DFT results

compound & space group & theory & energy of formation [eV per atom] & measured \\
\hline
O$_{4}$SiZr & P-3m1 & GGA-PBE & -2.85 & O4SiZr (phase not stated): formation enthalpy = -2034.7 kJ/mol (298 K) \\